Simulation summary

| Formula | Space group | System | Method | Remark | Result |
|---|---|---|---|---|---|
| Hg2SSe | P-4m2 | +0.5% uniaxial strain along [001] | r2SCAN meta-GGA | - | minimum optical phonon frequency ω_min at the Γ point (imaginary modes negative) 14.05 1/cm |
| ordered Mg0.5Zn0.5O | Pmn21 | - | r2SCAN meta-GGA | doubtful: it includes the strain energy of another functional's geometry | formation enthalpy -2.2 eV atom⁻¹ |